Within r²SCAN ΔSCF, a Ti atom (bonded to 5 N at 2.04 to 2.14 Å and 1 Cl at 2.42 Å; bonded to the added Cl; in the electrode's outer plane) at Cl on O's site (2.3 Å into the amorphous HfO2 from the electrode's outer plane) in a stack of amorphous HfO2 between TiN(001) electrodes with 5.2 more O per nm² (remark: atoms' shifts narrowly missed their lab check; one small model of the interface; the stack has a lower, rebuilt form) is found to have a XPS binding-energy shift of Ti 2p from the same atom's defect-free value of -0.37 eV. H at an interstitial site (H_i) in anatase titanium dioxide (charge +1, atom: Ti with 6 O at 1.90 to 2.18 Å, 2.6 Å from the defect) was studied in r²SCAN ΔSCF (remark: such values missed their lab check, which had only other elements), where its EB(Ti 2p) − EB(Ti 2p, perfect crystal) equals 0.16 eV, its initial-state Ti 2p binding-energy shift with respect to the pristine crystal equals 0.15 eV and its screening contribution to the Ti 2p binding-energy shift with respect to the pristine crystal equals 0.01 eV. A Ti atom (bonded to 1 F at 1.98 Å and 5 N at 2.03 to 2.22 Å; bonded to the added F; in the electrode's outer plane against the amorphous HfO2) at interstitial F (1.8 Å into the amorphous HfO2 from the electrode's outer plane) in a stack of TiN(001)/a-HfO2/a-SiO2/TiN(001) with 1.7 nm⁻² of excess O was studied in LAK ΔSCF on r²SCAN geometries (remark: atoms' shifts narrowly missed their lab check; one small model of the interface; includes a wider rearrangement of the stack), where its XPS binding-energy shift of Ti 2p from the same atom's defect-free value equals 0.24 eV. Mg on Ti's site in tetragonal SrTiO3 (space group I4/mcm) (charge -2, atom: Ti with 6 O at 1.84 to 2.04 Å, 3.9 Å from the defect) was studied in PBEsol ΔSCF on r²SCAN geometries (remark: such values missed their lab check, which had only other elements), where its EB(Ti 2p) − EB(Ti 2p, perfect crystal) equals -0.16 eV. A Ti atom (bonded to 2 O at 1.86 to 2.00 Å and 5 N at 2.10 to 2.42 Å; bonded to the added O; in the electrode's outer plane) at interstitial O (1.9 Å into the amorphous ZrO2 from the electrode's outer plane) in a stack of amorphous ZrO2 between TiN(001) electrodes with 5.2 more O per nm² was studied in PBEsol ΔSCF on r²SCAN geometries (remark: atoms' shifts narrowly missed their lab check; one small model of the interface; includes a wider rearrangement of the stack), where its XPS binding-energy shift of Ti 2p from the same atom's defect-free value equals 0.25 eV, its Ti 2p core-level shift in the initial-state approximation, with respect to the same atom in the absence of the defect equals 0.31 eV and its final-state contribution to the Ti 2p core-level shift relative to the same atom without the defect equals -0.06 eV.